First-principles data

Sr2Rh2Si (space group C2/c)
functional: r2SCAN meta-GGA
ω_p: 2.56 eV
Fermi velocity v_F (rms): 3.26 ×10⁵ m/s
product of resistivity and mean free path: 27.2 ×10⁻¹⁶ Ω m²
smallest principal plasma frequency: 1.55 eV
maximum plasma frequency: 3.64 eV
resistivity–mean free path product along the best axis: 14.9 ×10⁻¹⁶ Ω m²

cubic PbRb2Cl6 (space group Fm-3m, no. 225)
functional: r2SCAN+rVV10
pressure coefficient of the band gap dE_g/dP: -105 meV/GPa
calculated change in band gap per unit volumetric strain: 1.88 eV
calculated dE_g^dir/d ln V: 1.88 eV
bulk modulus B: 18.0 GPa

cubic Rh4YBa (space group F-43m, no. 216)
functional: r2SCAN meta-GGA
volume-normalized absorption cross section of a small nanosphere in water (400–700 nm): 15 μm²/μm³
volume-normalized absorption cross section of a small nanosphere in water (700–1350 nm): 3.4 μm²/μm³

ScZn11 (space group I41/amd)
functional: r2SCAN meta-GGA
shear modulus: 42.9 GPa
Young's modulus: 112 GPa
Poisson ratio: 0.31
mass per unit volume: 7.11 g cm⁻³
bulk modulus B: 97.4 GPa
universal anisotropy index A^U: 0.42

HfZr14Nb (space group Amm2)
functional: r2SCAN meta-GGA
mean Hf Bader volume: 24.4 Å³
mean Zr Bader volume: 22.5 Å³
mean Nb Bader volume: 29.6 Å³

trigonal SnAlPd4La2 (space group P-3m1, no. 164)
functional: r2SCAN meta-GGA
ρλ along the worst axis: 30.7 ×10⁻¹⁶ Ω m²

orthorhombic PdGe2 (space group Pnnm, no. 58)
functional: r2SCAN meta-GGA
formation energy from the elements: -0.18 eV atom⁻¹

hexagonal Y2CSe (space group P63/mmc, no. 194)
functional: r2SCAN meta-GGA
calculated smallest direct band-gap energy E_g,dir: 0.63 eV